compound & case & theory & remark & result \\
\hline
TiN(111) surface with every next-layer N site occupied by NH & reaction N-TiI3* + NH3 → N-TiI2(NH2)* + HI (co-reactant's ligand exchange; following N-H* + TiI4 → N-TiI3* + HI; the grafted Ti is bonded to one N and two NH of the surface), 0.93 nm² cell & r²SCAN+rVV10 & not checked against measurements; the reference surface isn't in its lowest form & ΔE$_{ads}$ before reaction (negative if bound) -0.76 eV; reaction energy from separated reactants to separated products 1.26 eV; energy of reaction from isolated reactants to isolated products, at the best site identified 0.88 eV; reaction energy ΔE, separated reactants → adsorbed products (before desorption) 0.96 eV; product desorption energy 0.30 eV \\
alpha-cristobalite SiO$_2$ (101) surface, single silanol coverage 4.9 /nm² & reaction O-SiHCl2* + O3 → O-SiCl2(OOOH)* (oxidant's insertion; following O-H* + SiHCl3 → O-SiHCl2* + HCl; the grafted Si is bonded to one O of the surface), 1.63 nm² cell & ωB97M-V//r²SCAN+rVV10 & not checked against measurements & ΔE$_{ads}$ before reaction (negative if bound) -0.26 eV; reaction energy relative to the separated reactants -3.79 eV; energy change from the separated reactants to the product, at the best site located -4.09 eV \\
β-Si$_3$N$_4$(0001) terminated with 6.0 NH$_2$ and 6.0 NH groups per nm² & reaction N-H* + Zr(OMe)4 → N-Zr(OMe)3* + MeOH (first ligand exchange), 1.50 nm² cell & r²SCAN+rVV10 & not checked against measurements & pre-reaction adsorption energy (negative = energetically favorable) -1.19 eV; reaction energy from separated reactants to separated products 0.23 eV; energy of reaction ΔE$_r$ at the most favourable site studied (reactants and products both separated) -0.45 eV; ΔE (separated reactants → adsorbed products, before desorption) -0.71 eV; gaseous product desorption energy 0.94 eV \\
otherwise hydrogen-covered 4H-SiC(0001) & reaction H(g) + SiH3* → SiH2* + H2(g) (abstraction by a radical) at a surface Si atom, a neighbouring Si bears H, 0.98 nm² cell & RPBE//r²SCAN+rVV10 & not checked against measurements & ΔE$_{ads}$ before reaction (negative if bound) 0.00 eV; reaction energy from separated reactants to separated products -0.96 eV; reaction energy ΔE, separated reactants → adsorbed products (before desorption) -0.95 eV; product desorption energy -0.01 eV \\
amorphous Si$_2$N$_2$O surface bearing 1.7 NH$_2$ groups, 3.4 OH groups and 3.4 NH groups per square nanometer & etch step (*N)(*O)2Si(OH) + H2O(g) → (*O)2Si(OH)2 + *NH (H2O breaking the Si-N back bond, with a neighbouring group of the surface as the proton's relay), at the Si that starts bonded to O at 1.62, O at 1.63, O at 1.63 and N at 1.71 Å, whose 1.71 Å bond breaks, 1.18 nm² cell & HSE06-D3(BJ)//r²SCAN+rVV10 & not checked against measurements; one patch of a glass that a learned potential made; one site of one small amorphous model; the surface is metastable, as it has a lower form & energy of adsorption before reaction (negative = favourable) -0.95 eV \\
clean β-Ga$_2$O$_3$(010) surface & ligand transfer O* + BF3 → O-BF2* + F*, which hands F to a top Ga atom (originally bonded to 3 O), 1.37 nm² cell & HSE06-D3(BJ)//r²SCAN+rVV10 & not checked against measurements; the surface is metastable, as it has a lower form & adsorption energy of the reactant in the initial state, negative when bound -2.38 eV; reaction energy from the separated reactants to the product -2.69 eV \\
otherwise H-covered diamond(110) & reaction BH3(g) → BH2* + H* (dissociative adsorption) at two bonded surface atoms (bare C and bare C), 1.07 nm² cell & r²SCAN+rVV10 & not checked against measurements & ΔE$_{ads}$ before reaction (negative if bound) -1.50 eV; reaction energy relative to the separated reactants -3.10 eV \\
Ge(001)-2x1:H & reaction GeH2(g) + H* → GeH3* (insertion in a surface bond) at a surface Sn atom next to Ge, 2.56 nm² cell & rev-vdW-DF2//r²SCAN+rVV10 & not checked against measurements & ΔE$_{ads}$ before reaction (negative if bound) -0.99 eV; reaction energy relative to the separated reactants -2.23 eV \\
Si(100)-(2×1), with one Cl on each dimer atom & etch step (*Si)2(*SiCl)SiCl + Cl(g) → (*Si)2SiCl2 + *SiCl• (Cl• breaking the Si-Si dimer bond; biaxially strained by +2%), 1.23 nm² cell & rev-vdW-DF2//r²SCAN+rVV10 & not checked against measurements; without the halogen atom's spin-orbit coupling & adsorption energy of the reactant in the initial state, negative when bound -0.40 eV; reaction energy from the separated reactants to the product -1.76 eV \\
amorphous AlOF model & ligand transfer F* + SiHCl(CH3)2 → H* + SiFCl(CH3)2, which hands H to a top Al atom (originally bonded to 4 F and 2 O), 1.39 nm² cell & ωB97M-V//r²SCAN+rVV10 & not checked against measurements; one site of one small amorphous model; the starting site has a lower form & adsorption energy of the reactant in the initial state, negative when bound -0.89 eV; reaction energy from the separated reactants to the separated products 0.49 eV; reaction energy before product desorption, relative to the separated reactants 0.57 eV \\
β-ZrF$_4$(100) decorated with a single ZrF$_4$ unit & ligand transfer F* + SiCl4 → Cl* + SiFCl3, which hands Cl to the added Zr atom (originally bonded to 6 F; already with 1 Cl in place of as many F), 1.54 nm² cell & r²SCAN+rVV10 & not checked against measurements & adsorption energy of the reactant in the initial state, negative when bound -0.60 eV; reaction energy from the separated reactants to the separated products -0.04 eV; reaction energy before product desorption, relative to the separated reactants -0.66 eV; E$_{des}$ of the gaseous product 0.62 eV; energy of reaction from isolated reactants to desorbed products, with the surface in its most stable structure found -0.26 eV \\
clean (110) surface of InP & reaction Si2H6(g) → SiH3* + SiH3* (dissociative adsorption; SiH3 goes to the In atom and SiH3 to the P atom) at two bonded surface atoms (bare In and bare P), 1.47 nm² cell & RPBE//r²SCAN+rVV10 & not checked against measurements & pre-reaction adsorption energy (negative = energetically favorable) 0.20 eV; reaction energy relative to the separated reactants -0.33 eV \\